Calculated properties

ordered Sn0.8Ge0.2Se (space group No. 79), point defect Sb_Ge, substituted fraction x = 1/4; LDA; calculated max. energy gap near E_F: 0.394 eV; calculated E_gap (HOMO-LUMO): 0.000 eV
VW4Si3 (1 0 0) surface (space group No. 140), 9.6 Å thin film; HSE06; WF: 4.79 eV
MgPd4As2 (space group No. 1), neutral point defect V_Mg (12-fold site), 28 atoms per supercell; HSE06; D(E) averaged from about 0.4 eV below to about 0.4 eV above E_F: 0.314 states/eV per atom
Pt5Cu4 (space group No. 1), point defect Au_Cu (site 1 of 4), substituted fraction x = 1/16; r2SCAN; lattice parameter along the a axis: 4.678 Å; b: 4.697 Å; c-axis lattice parameter: 6.022 Å; average nearest-neighbor distance at the 12-coordinate dopant site: 2.736 Å; relative change in volume per atom: 1.188 %